Calculated properties

## GaBNAs in P3m1, no. 156, at 0.5 GPa
rev-vdW-DF2 results
cell parameter a: 2.652 Å
unit-cell edge length c: 9.222 Å
crystallographic density D_x: 5.010 g/cm³
mean distance to the closest neighbouring atom: 2.091 Å
minimum distance from Ga to its nearest neighbors: 2.652 Å
longest Ga bond length in the first coordination shell: 2.902 Å

## Pb2GaNbO6 in P4/mmm
mBJ results
theoretical minimum vertical band gap: 1.799 eV

## KSn2Cl5 in I4/mcm, no. 140
DFT (LDA) results
theoretical energy gap: 2.8 eV

## PtIrSi in F-43m, no. 216
DFT-PBEsol results
enthalpy of formation: -0.7 eV/atom